Computed values

SrCaAu2Zn (space group Imm2) (-1% uniaxial strain along [001]) was studied in r2SCAN+SOC, where its mean atomic volume equals 24.2 Å^3/atom.
Within r2SCAN meta-GGA, ordered W$_{0.75}$Mo$_{0.25}$Ge$_{0.25}$Si$_{1.75}$ (space group P4mm, tetragonal) is found to have a mean density of states in a window of roughly ±0.4 eV centred on E$_F$ of 0.097 states/eV per atom.
Within r2SCAN-L, Rh$_2$Ru (space group Immm, orthorhombic) (lattice parameters set to Rh$_2$Ni values) is found to have a mean density of states in a window of roughly ±0.2 eV centred on E$_F$ of 0.897 states/eV per atom and an average band velocity magnitude at E$_F$ of 5.141 10⁵ m/s.
Within vdW-DF-cx, ordered MoSi$_{0.5}$Ge$_{0.5}$ (space group Pmmm, orthorhombic) (remark: doubtful: it includes the strain energy of another functional's geometry) is found to have a formation energy of 0.06 eV atom⁻¹.
Within r2SCAN meta-GGA, Li$_2$H$_4$O$_2$BrI (space group Pmm2, orthorhombic) is found to have a hole eff. mass (directional harmonic avg.) of 0.816 mₑ.
Within MS0, ordered W$_{1.5}$Mo$_{0.5}$CSi (space group P3m1, trigonal) is found to have a formation energy of 0.23 eV atom⁻¹.
ordered AgAlSeTe$_{0.5}$S$_{0.5}$ (space group P1, triclinic) was studied in rev-vdW-DF2, where its formation energy equals -0.59 eV atom⁻¹.
Nb$_2$Ta$_2$CN$_3$ (space group P3m1, trigonal) (lattice parameters set to Nb$_2$Mo$_2$CN$_3$ values) was studied in HSE06 hybrid DFT, where its calculated bandgap energy equals 0.00 eV.